DFT results

Pca2₁ Hf$_{0.75}$Zr$_{0.25}$O$_2$ with 6.25% Sc on cation sites, compensated by vacancies on 1.56% of O sites, σ = 0, one Hf$_{23}$Zr$_7$Sc$_2$O$_{63}$ SQS supercell, coherent polarization reversal with polar/spacer layer exchange by HSE06 on r²SCAN+rVV10 geometries (remark: not checked against measurements; may be too low, as this method's own top may lie elsewhere; another path to the same state is lower) → ferroelectric switching energy barrier 58.2 meV per formula unit
a 6-layer stack of WSe2 in AbA BcB CaC BcB AbA BcB stacking, sites lettered from the bottom, anions in capitals by r²SCAN+rVV10 (remark: not checked against measurements) → site-averaged electrostatic potential difference φ_2 − φ_1 (layers indexed bottom to top) -41.3 mV, areal density of electrons transferred upward from layer 1 to layer 2 1.38 ×10¹² cm⁻², site-averaged electrostatic potential difference φ_3 − φ_2 (layers indexed bottom to top) -47.9 mV, areal density of electrons transferred upward from layer 2 to layer 3 1.47 ×10¹² cm⁻², site-averaged electrostatic potential difference φ_4 − φ_3 (layers indexed bottom to top) 47.9 mV, areal density of electrons transferred upward from layer 3 to layer 4 -1.47 ×10¹² cm⁻²
solid C15H39N4SbSi3 (SMILES C[Si](C)(C)[N]1CCN2CC[N]([Si](C)(C)C)[Sb]1[N]([Si](C)(C)C)CC2), molecular crystal in the R$\bar{3}$ structure, primitive cell of 2 formula units by r²SCAN-D4//rev-vdW-DF2 (remark: the same calculation in rev-vdW-DF2 missed its lab check on differences between like compounds; melting and decomposition are ignored) → log10 VP (Pa, 25 °C) -2.3, log10 VP (Pa, 100 °C) 1.8, log10 VP (Pa, 150 °C) 3.7, log10 VP (Pa, 200 °C) 5.2, sublimation temperature T$_{sub}$ at a vapour pressure of 1 mmHg 381 K
a-InGaZnO$_4$ with 6.9 surface OH sites per nm², band of the Ga-O stretch of OH bonded to Ga (one mode per cell) at the reacting site before the step O-H* + Si2Cl6 → O-Si(SiCl3)Cl2* + HCl (SiCl3 = trichlorosilyl), computational cell 1.2 nm² in area by PBEsol (remark: such values missed their lab check in r2SCAN+rVV10; one small patch, and a learned potential made the glass) → harmonic vibrational wavenumber ν̃ 669 cm⁻¹